Calculated properties

Titanium incorporated on the zirconium sublattice paired with germanium incorporated on the zirconium sublattice in m-zirconium(IV) oxide (charge +1, spin 1/2, about C1 symmetry, nucleus: Ti with 7 O at 1.84 to 2.44 Å, part of the defect, 2.02 Å from the atom with the most spin) was studied in HSE06 (remark: transition-metal guests' couplings missed their lab check; a lower, rearranged state exists), where its isotropic ⁴⁷Ti hyperfine coupling a equals 4.26 MHz and its axial ⁴⁷Ti hyperfine coupling b (A∥ = a + 2b) equals -0.32 MHz. Within r²SCAN on HSE06 geometries, a vacancy on the oxygen sublattice paired with magnesium incorporated on the titanium sublattice in rutile titanium(IV) oxide in P42/mnm, No. 136 (charge +1, spin 1/2, about C1 symmetry, nucleus: Ti with 6 O at 1.82 to 2.24 Å, 2.24 Å from the atom with the most spin) (remark: this charge is never the stable one; in a test radical the isotropic part was over 25% off the all-electron value) is found to have an isotropic ⁴⁷Ti hyperfine coupling a of 2.77 MHz and an axial ⁴⁷Ti hyperfine coupling b (A∥ = a + 2b) of -0.13 MHz. Within r²SCAN on HSE06 geometries, hydrogen at an interstitial site paired with titanium incorporated on the hafnium sublattice in ferroelectric orthorhombic hafnium(IV) oxide (charge -2, spin 1/2, about C1 symmetry, nucleus: Ti with 7 O at 2.08 to 2.47 Å, part of the defect and with the most spin) (remark: transition-metal guests' couplings missed their lab check; much of the isotropic part may be the PAW potential's error; the electron may be partly the host's own; the orbital term is left out, and may be large; in a test radical the isotropic part was over 25% off the all-electron value) is found to have an isotropic ⁴⁷Ti hyperfine coupling a of 26.4 MHz. Titanium at an interstitial site in zinc-blende gallium monoarsenide (charge +2, spin 1, about C3v symmetry, nucleus: Ti with 4 Ga at 2.66 to 2.71 Å and 6 As at 2.79 to 2.87 Å, part of the defect and with the most spin) was studied in HSE06 (remark: transition-metal guests' couplings missed their lab check; much of the isotropic part may be the PAW potential's error; the orbital term is left out, and may be large), where its isotropic ⁴⁷Ti hyperfine coupling a equals 26.0 MHz. Within HSE06, titanium incorporated on the aluminum sublattice paired with oxygen incorporated on the nitrogen sublattice in wurtzite aluminium nitride in P63mc, No. 186 (charge -1, spin 3/2, about C1 symmetry, nucleus: Ti with 3 N at 2.06 to 2.21 Å and 1 O at 2.16 Å, part of the defect and with the most spin) (remark: transition-metal guests' couplings missed their lab check; much of the isotropic part may be the PAW potential's error; the orbital term is left out, and may be large) is found to have an isotropic ⁴⁷Ti hyperfine coupling a of 8.34 MHz. Within r²SCAN on HSE06 geometries, titanium incorporated on the magnesium sublattice paired with gallium incorporated on the magnesium sublattice in cubic MgO (magnesium monoxide) in Fm-3m, No. 225 (charge -1, spin 1, about C2v symmetry, nucleus: Ti with 6 O at 2.16 to 2.28 Å, part of the defect and with the most spin) (remark: transition-metal guests' couplings missed their lab check; much of the isotropic part may be the PAW potential's error; the orbital term is left out, and may be large; in a test radical the isotropic part was over 25% off the all-electron value) is found to have an isotropic ⁴⁷Ti hyperfine coupling a of 17.3 MHz. Within DD-PBE0 on HSE06 geometries, chromium incorporated on the titanium sublattice in tetragonal strontium titanium trioxide (charge -1, spin 3/2, about C1 symmetry, nucleus: Ti with 6 O at 1.91 to 2.02 Å, 3.88 Å from the atom with the most spin, mean of 3 alike) (remark: hardly checked against measurements for such a metal; some of the distortion may be the host's own; its structure isn't quite that of the measured centre) is found to have an isotropic ⁴⁷Ti hyperfine coupling a of 0.90 MHz and an axial ⁴⁷Ti hyperfine coupling b (A∥ = a + 2b) of -0.03 MHz. Hydrogen at an interstitial site paired with titanium incorporated on the hafnium sublattice in zircon-type hafnium(IV) silicate (charge 0, spin 1/2, about C1 symmetry, nucleus: Ti with 8 O at 2.03 to 2.33 Å, part of the defect and with the most spin) was studied in DD-PBE0 on HSE06 geometries (remark: transition-metal guests' couplings missed their lab check; much of the isotropic part may be the PAW potential's error; the orbital term is left out, and may be large), where its isotropic ⁴⁷Ti hyperfine coupling a equals 47.0 MHz.